DFT results

Compound; Space group; Theory; Heat of formation [eV per atom]; experiment
CaMg₂Ni₉; R3̄m, rhombohedral; r2SCAN; -0.1; -
W₁₀Mo₅Tc₃PbSb; Amm2, orthorhombic; r²SCAN+rVV10; 0.0; -
Ca₂GaAlO₅; Pnma, orthorhombic; HSE06; -2.8; -
Nb₆AsSeS₆; Pm, monoclinic; r2SCAN; -1.1; -
Cs3AuI2; P-3m1; r²SCAN+rVV10; -1.3; -
LiB₇As₂P₆; P4̄2m, tetragonal; PBEsol; -0.4; -
LaPrHo₂Sb₂Se₂; I4/mmm, tetragonal; r2SCAN; -1.8; -
SiH; P3̄m1, trigonal; HSE06+D3; 0.1; -
Ag₂MgGeO₄; Pc, monoclinic; r2SCAN; -1.5; -
MgBeSnO₄; Pnma, orthorhombic; HSE06; -2.4; -
Cd₂Sn₂Sb₃P; C2, monoclinic; r²SCAN+rVV10; -0.1; -
CdZn₃TeSe₃; R3m, rhombohedral; r²SCAN+rVV10; -0.7; -
Ac₆Sb₅F₃; P2/c, monoclinic; r²SCAN+rVV10; -2.3; -
AgTa3S6; P63/mcm; r²SCAN+rVV10; -1.1; -
GaRhO₃; R3̄, rhombohedral; r2SCAN; -1.4; -
Hf3Co2CuInSb2; P3m1; r2SCAN; -0.5; -
Pt₆In; P6₃/m, hexagonal; r2SCAN; -0.2; -
Zr3Rh4Si4; Immm; r2SCAN; -1.1; -
NaSnP; P6₃mc, hexagonal; r2SCAN; -0.4; -
NaCaScGeO₅; Cmme, orthorhombic; r2SCAN; -2.8; -
Sc₉Tl₂B₁₆; P6̄m2, hexagonal; r2SCAN; -0.8; -
Mo₂CuZn₂Ga; C2/m, monoclinic; r2SCAN; -0.1; -
Bi₅HgO₅(NO₃)₄F₃; P1, triclinic; optB86b-vdW; -1.0; -
ScCr₅Te₉; P3̄, trigonal; r²SCAN+rVV10; -0.6; -
manganese sesquioxide; P3̄1c, trigonal; r²SCAN+U; -2.0; Mn2O3 (phase not stated): formation enthalpy -959.8 kJ/mol (298 K)
MnFe₁₄Ga; Cmmm, orthorhombic; r2SCAN; 0.0; -
NaSc2SnO2; P-3m1; r2SCAN; -2.1; -
RbSr₄BiCu₂O₈; P1̄, triclinic; r2SCAN; -2.1; -
SrMo₂O₇; P1̄, triclinic; r2SCAN; -2.5; -
Ca₂Cu₆Pt₇AuO₂₄; P1̄, triclinic; r²SCAN+U; -1.0; -
CdGa₂SiN₄; Pmn2₁, orthorhombic; HSEsol; -0.7; -
NbWC; P4/nmm, tetragonal; r2SCAN; -0.4; -